## Ti3Cu2Pb3 (P-62m)
HSE06 results
mean atomic volume: 18.8 Å3/atom